DFT results

| Compound | Space group | Case | Functional | Remark | Result |
|---|---|---|---|---|---|
| rhombohedral Bi₂GeSe₄ | R3̄m | - | rVV10 | - | second-order elastic constant C13 25.85 GPa; second-order elastic constant C33 50.47 GPa; second-order elastic constant C44 26.62 GPa; Voigt-Reuss-Hill Poisson ratio ν_VRH 0.248 |
| tetragonal Al₅PSb₄ | I4̄ | +2.4% biaxial strain in the (001) plane, other dimensions held | DD-PBE0 | - | calculated band gap Eg 1.59 eV |
| cubic AlBa₂BiO₆ | Fm3̄m | - | QSGW | - | calculated band gap Eg 2.41 eV |
| trigonal Ag₂Cu₃Ni | P3̄m1 | +1% uniaxial strain along [0001] | GGA-PBEsol | without LO-TO splitting | highest optical phonon frequency at Γ 268 1/cm |